DFT results

At the r2SCAN meta-GGA level, Zr7Ni3 (#186) shows a ratio of the DOS at EF to the average DOS on the emptier side of 1.063 and an avg. density of states g(E) (emptier side) of 1.00 per eV per atom.
According to r2SCAN meta-GGA, FeAl6 (#63) has a ratio of the DOS at EF to the average DOS on the emptier side of 0.786 and an avg. density of states g(E) (emptier side) of 0.42 per eV per atom.
According to r2SCAN meta-GGA, Zr2Ni3 (#43) has a ratio of the DOS at EF to the average DOS on the emptier side of 0.728 and an avg. density of states g(E) (emptier side) of 0.90 per eV per atom.